{"compound": "ω-Al7Cu2Rh", "method": "r²SCAN, from the optical spectrum", "intraband plasma frequency [eV]": 3.50}